α-cristobalite SiO₂(101) with a single-silanol density of 4.9 nm⁻², reaction Ga-O-H* + ZrCl4 → Ga-O-ZrCl3* + HCl (next cycle's ligand exchange; following O-H* + GaMe3 → O-GaMe2* + CH4 and then O-GaMe2* + H2O → O-GaMe(OH)* + CH4 and then O-GaMe(OH)* + H2O → O-Ga(OH)2* + CH4; the grafted Ga is bonded to one O and one OH of the surface), 1.63 nm² cell
functional: HSE06-D3(BJ)//r2SCAN+rVV10
remark: the starting surface has a lower form
calculated gap between the highest occupied and lowest unoccupied levels of the unreacted thin slab (surface states included): 7.13 eV
E_HOMO (slab, vs. vacuum, before reaction): -8.66 eV
lowest unoccupied energy level of the starting slab with respect to vacuum: -1.53 eV
calculated thin-slab band gap including surface states at the transition state: 5.65 eV
calculated electronic gap of the thin slab model with its surface states following the reaction and release of any volatile product: 5.89 eV
position of the slab's highest filled level on the vacuum scale following the reaction and release of any volatile product: -8.62 eV

amorphous In-Ga-Zn oxide (In:Ga:Zn = 1:4:1), O atom (of a hydroxyl; neighbours Ga at 1.83 Å (which has 4 O), Zn at 2.01 Å (5 O); H at 1.008 Å; 1.01 Å from the defect) at interstitial H (charge +1; as a hydroxyl; nearest metals Ga at 2.3 Å, Ga at 2.4 Å, Zn at 2.5 Å, Zn at 2.6 Å and Ga at 3.1 Å)
functional: r2SCAN
remark: not checked against measurements; a learned potential made the glass; without the cell's charged background, about 0.2 eV higher per unit of positive charge; with the core hole its sign may differ
O 1s binding energy shift in the initial-state approximation, relative to the O mean in the pristine film: 0.86 eV
O 1s BE shift (initial state only, same atom, defective minus pristine): 1.54 eV

gaseous Hf(NEtMe)2, name: bis(ethylmethylamido)hafnium
functional: binary-encounter-Bethe (BEB) theory on G0W0 levels//ωB97X-D3(BJ)
remark: not checked against measurements
σ_ion (total, electron impact, 8 eV): 1.33 Å²
σ_ion (total, electron impact, 10 eV): 2.96 Å²
σ_ion (total, electron impact, 12 eV): 4.61 Å²
σ_ion (total, electron impact, 15 eV): 7.79 Å²
σ_ion (total, electron impact, 20 eV): 14.1 Å²
σ_ion (total, electron impact, 30 eV): 22.6 Å²

amorphous In-Ga-Zn oxide (In:Ga:Zn = 1:3:2), O atom (of a hydroxyl; neighbours Ga at 1.87 Å (which has 4 O), In at 2.20 Å (5 O); H at 0.975 Å; 0.97 Å from the defect) at interstitial H (charge +1; as a hydroxyl; nearest metals Ga at 2.4 Å, In at 2.6 Å, Ga at 2.7 Å, Zn at 2.9 Å and Ga at 3.2 Å)
functional: r2SCAN with a full core hole
remark: such values missed their lab check; a learned potential made the glass
O K-edge XANES onset shift (same atom, with defect minus without): 2.31 eV
O K-edge XAS centroid shift vs. the same atom in the defect-free structure: 1.22 eV

monoclinic ZrO₂ [P2₁/c], Os substituting for Zr (Os_Zr), charge -3, spin 1/2, about C1 symmetry, nucleus: Zr with 7 O at 2.06 to 2.22 Å, 3.55 Å from the atom with the most spin
functional: PBEsol on HSE06 geometries
remark: hardly checked against measurements for such a metal; this charge is never the stable one; the isotropic part is numerically unsure by about 3 MHz; the isotropic part lacks core polarization
⁹¹Zr isotropic hyperfine coupling constant: -6.99 MHz

reaction HfCpCl2* → HfCl2* + (Cp)* on Si-terminated HfSi(210) (axes b < c < a)
functional: harmonic transition-state theory on optB88-vdW//rev-vdW-DF2
remark: the same calculation in rev-vdW-DF2 missed its lab check on barriers; DFT didn't follow the whole path
log10(k_f/s⁻¹) at 200 °C: -1.1
log10(k_f/s⁻¹) at 300 °C: 1.5
log10(k_f/s⁻¹) at 400 °C: 3.2
300 °C reverse rate constant per site at unit coverages, log10(k/s⁻¹): 8.7

hydrogen interstitial (H_i) in a-In-Si-Zn-O with In:Si:Zn = 3:1:2, mean over O sites bonded to 1 In + 1 Si + 1 Zn
functional: r2SCAN
remark: a learned potential made the glass; not checked against measurements
energy relative to the average O site, charge +1: 0.26 eV

a-InGaZnO₄ (cooling rate 3 K/ps), O atom (bonded to 1 In and 3 Zn; 3.73 Å from the defect) at interstitial H (charge +1; as a hydroxyl; nearest metals Ga at 2.2 Å, Zn at 2.4 Å, Zn at 2.4 Å, Zn at 2.5 Å and In at 2.7 Å)
functional: HSE06 on r2SCAN geometries
remark: such values missed their lab check; a learned potential made the glass
nuclear quadrupole coupling constant C_Q of ¹⁷O: 2.49 MHz